First-principles data

Q: What does CCSD(T)//ωB97X-D3(BJ) give for the gas-phase dissociative ionization e⁻ + LaHCl2 → LaCl2⁺ + H + 2 e⁻ (remark: not checked against measurements)?
A: The thermochemical threshold energy at 0 K is 8.84 eV.

Task: estimate the PBE0-D3(BJ)//ωB97X-D3(BJ) result for ion-pair production in the gas phase (e + Mo(CO)2(PF3) → CO⁺ + Mo(CO)(PF3)⁻ + e) (remark: not checked against measurements).
Answer: thermochemical threshold energy at 0 K 15.27 eV

Q: What does r2SCAN-D4//ωB97X-D3(BJ) give for electron-impact dissociative attachment of CH2FCF2 gas forming CH2FCF and F⁻ (parent molecule: 1,1,2-trifluoroethyl radical) (remark: not checked against measurements)?
A: The thermochemical threshold energy at 0 K is 1.62 eV.

Q: What does PBE0-D3(BJ)//ωB97X-D3(BJ) give for e + W(CO)4(PH3) → CO + W(CO)3(PH3)+ + 2e (dissociative ionization, gas phase) (remark: not checked against measurements)?
A: The thermochemical threshold energy at 0 K is 9.63 eV.